Simulation summary

r²SCAN gives LaCuIn4 (space group Cmcm) a spectral reflectance R(λ) at 450 nm of 62 %, a spectral reflectance R(λ) at 550 nm of 64 %, a spectral reflectance R(λ) at 633 nm of 67 % and a spectral reflectance R(λ) at 650 nm of 67 %.
r²SCAN predicts that intermetallic Ca3Pt4Ga7 (space group C2/m, #12) has a spectral reflectance R(λ) at 450 nm of 58 %, a spectral reflectance R(λ) at 550 nm of 64 %, a spectral reflectance R(λ) at 633 nm of 66 % and a spectral reflectance R(λ) at 650 nm of 66 %.
r²SCAN predicts that intermetallic Rh2ZnGa (space group Fm-3m, #225) has a spectral reflectance R(λ) at 450 nm of 51 %, a spectral reflectance R(λ) at 550 nm of 50 %, a spectral reflectance R(λ) at 633 nm of 48 % and a spectral reflectance R(λ) at 650 nm of 49 %.
r²SCAN gives BaAg3In2 (space group Cmcm) a spectral reflectance R(λ) at 450 nm of 57 %, a spectral reflectance R(λ) at 550 nm of 56 %, a spectral reflectance R(λ) at 633 nm of 59 % and a spectral reflectance R(λ) at 650 nm of 61 %.
r²SCAN gives intermetallic ZnIn4Ga3 (space group C2/m, #12) a spectral reflectance R(λ) at 450 nm of 89 %, a spectral reflectance R(λ) at 550 nm of 88 %, a spectral reflectance R(λ) at 633 nm of 86 % and a spectral reflectance R(λ) at 650 nm of 86 %.
r²SCAN predicts that Zr2Si2SeS (space group P4mm, #99) has a spectral reflectance R(λ) at 450 nm of 42 %, a spectral reflectance R(λ) at 550 nm of 43 %, a spectral reflectance R(λ) at 633 nm of 41 % and a spectral reflectance R(λ) at 650 nm of 41 %.
r2SCAN+rVV10 gives LaAsSe (space group I4/mmm, #139) a spectral reflectance R(λ) at 450 nm of 27 %, a spectral reflectance R(λ) at 550 nm of 27 %, a spectral reflectance R(λ) at 633 nm of 49 % and a spectral reflectance R(λ) at 650 nm of 51 %.
r²SCAN gives Ti8C3O3N (space group R-3m) a spectral reflectance R(λ) at 450 nm of 46 %, a spectral reflectance R(λ) at 550 nm of 56 %, a spectral reflectance R(λ) at 633 nm of 58 % and a spectral reflectance R(λ) at 650 nm of 59 %.
r²SCAN gives intermetallic CaTa2Ir2 (space group I4/mmm, #139) a spectral reflectance R(λ) at 450 nm of 39 %, a spectral reflectance R(λ) at 550 nm of 41 %, a spectral reflectance R(λ) at 633 nm of 42 % and a spectral reflectance R(λ) at 650 nm of 42 %.
r²SCAN predicts that the silver zinc antimonide Ag6ZnSb (space group P-1, #2) has a spectral reflectance R(λ) at 450 nm of 66 %, a spectral reflectance R(λ) at 550 nm of 66 %, a spectral reflectance R(λ) at 633 nm of 67 % and a spectral reflectance R(λ) at 650 nm of 68 %.
r²SCAN gives Hf4BC2 (space group Cmcm, #63) a spectral reflectance R(λ) at 450 nm of 39 %, a spectral reflectance R(λ) at 550 nm of 47 %, a spectral reflectance R(λ) at 633 nm of 47 % and a spectral reflectance R(λ) at 650 nm of 47 %.
r²SCAN gives ZrMnCoP2 (space group I-4m2) a spectral reflectance R(λ) at 450 nm of 44 %, a spectral reflectance R(λ) at 550 nm of 46 %, a spectral reflectance R(λ) at 633 nm of 45 % and a spectral reflectance R(λ) at 650 nm of 46 %.
r²SCAN predicts that Au3GaAl2 (space group P21/m) has a spectral reflectance R(λ) at 450 nm of 64 %, a spectral reflectance R(λ) at 550 nm of 63 %, a spectral reflectance R(λ) at 633 nm of 62 % and a spectral reflectance R(λ) at 650 nm of 62 %.
r²SCAN gives Li2Pr2Ge3 (space group Cmcm) a spectral reflectance R(λ) at 450 nm of 46 %, a spectral reflectance R(λ) at 550 nm of 49 %, a spectral reflectance R(λ) at 633 nm of 48 % and a spectral reflectance R(λ) at 650 nm of 47 %.
r²SCAN predicts that intermetallic V4Mn3Rh (space group P4/mmm, #123) has a spectral reflectance R(λ) at 450 nm of 51 %, a spectral reflectance R(λ) at 550 nm of 52 %, a spectral reflectance R(λ) at 633 nm of 56 % and a spectral reflectance R(λ) at 650 nm of 57 %.
r²SCAN gives intermetallic MgPtAl5 (space group P4/mmm, #123) a spectral reflectance R(λ) at 450 nm of 71 %, a spectral reflectance R(λ) at 550 nm of 75 %, a spectral reflectance R(λ) at 633 nm of 72 % and a spectral reflectance R(λ) at 650 nm of 72 %.
r²SCAN gives intermetallic Ti2Pd2Pt (space group Cmcm, #63) a spectral reflectance R(λ) at 450 nm of 50 %, a spectral reflectance R(λ) at 550 nm of 50 %, a spectral reflectance R(λ) at 633 nm of 48 % and a spectral reflectance R(λ) at 650 nm of 48 %.
r²SCAN gives intermetallic BaAu3GaAl (space group Cmcm, #63) a spectral reflectance R(λ) at 450 nm of 56 %, a spectral reflectance R(λ) at 550 nm of 57 %, a spectral reflectance R(λ) at 633 nm of 59 % and a spectral reflectance R(λ) at 650 nm of 60 %.
r2SCAN+rVV10 gives CuGe2Te4 (space group P-42m, #111) a spectral reflectance R(λ) at 450 nm of 35 %, a spectral reflectance R(λ) at 550 nm of 38 %, a spectral reflectance R(λ) at 633 nm of 42 % and a spectral reflectance R(λ) at 650 nm of 41 %.
r²SCAN predicts that the strontium calcium palladium phosphide SrCaPd2P2 (space group P-3m1, #164) has a spectral reflectance R(λ) at 450 nm of 40 %, a spectral reflectance R(λ) at 550 nm of 49 %, a spectral reflectance R(λ) at 633 nm of 50 % and a spectral reflectance R(λ) at 650 nm of 48 %.
r²SCAN predicts that the lanthanum gold germanide LaAuGe2 (space group Cmcm, #63) has a spectral reflectance R(λ) at 450 nm of 50 %, a spectral reflectance R(λ) at 550 nm of 54 %, a spectral reflectance R(λ) at 633 nm of 56 % and a spectral reflectance R(λ) at 650 nm of 56 %.
r²SCAN predicts that intermetallic La4AgGa12 (space group Im-3m, #229) has a spectral reflectance R(λ) at 450 nm of 64 %, a spectral reflectance R(λ) at 550 nm of 69 %, a spectral reflectance R(λ) at 633 nm of 65 % and a spectral reflectance R(λ) at 650 nm of 65 %.
r²SCAN predicts that the magnesium rhodium arsenide MgRh2As (space group P4/mmm, #123) has a spectral reflectance R(λ) at 450 nm of 61 %, a spectral reflectance R(λ) at 550 nm of 55 %, a spectral reflectance R(λ) at 633 nm of 52 % and a spectral reflectance R(λ) at 650 nm of 51 %.
r²SCAN predicts that Sc5Sb4S (space group I4/mmm, #139) has a spectral reflectance R(λ) at 450 nm of 42 %, a spectral reflectance R(λ) at 550 nm of 42 %, a spectral reflectance R(λ) at 633 nm of 42 % and a spectral reflectance R(λ) at 650 nm of 41 %.